DFT results

At the PBE level, Ta5W2C7 (space group R-3m) (+2.25% biaxial strain in the (0001) plane, other dimensions held) shows a mean density of states in a window of roughly ±0.4 eV centred on E$_F$ of 0.385 states/eV per atom, an elastic strain energy of 25.58 meV atom⁻¹ and a ⟨σ$_∥$⟩ (tension positive) of 15.75 GPa.
According to PBE, monoclinic lutetium orthoaluminate (LuAlO$_3$) (space group C2/m) has an enthalpy of formation of -3.07 eV atom⁻¹.
According to PBEsol, Co4 Ir2 Mo1 W1 (space group Amm2) (+2.4% shear strain between [001] and [100]) has a mean nearest-neighbor separation of 2.524 angstrom, a shortest Ir–neighbor distance in the first coordination shell of 2.539 angstrom and a longest Ir bond length in the first coordination shell of 2.711 angstrom.
According to HSE06@PBE, double perovskite strontium zinc tungstate (space group P2$_1$/c) has a computed band gap E$_g$ of 4.99 eV.
According to rigid-ion Morse (force field), cubic SnGeO$_4$ (space group F-43m) has an average volume per atom of 24.7 Å^3/atom.
At the vdW-DF-cx level, AuCu3Sn4 (space group Pmma) shows a mean density of states in a window of roughly ±0.4 eV centred on E$_F$ of 0.340 states/eV per atom.
At the PBE0@PBE level, a sheet of In4Ga2Se5S (+1.5% biaxial strain in its plane) shows a computed direct gap E$_g$,dir of 3.011 eV.
At the PET-OMat-S (machine-learned potential) level, orthorhombic WSnS$_4$ (space group Imma) shows a Voigt–Reuss–Hill shear modulus of 23.24 GPa, a Young's modulus (Voigt–Reuss–Hill average) of 56.24 GPa, an isotropic Poisson ratio (VRH) of 0.210, a polycrystalline longitudinal elastic wave velocity v$_l$ of 3.549 km/s, a polycrystalline transverse sound velocity of 2.150 km/s and a Debye temperature from elastic wave velocities of 246.2 K.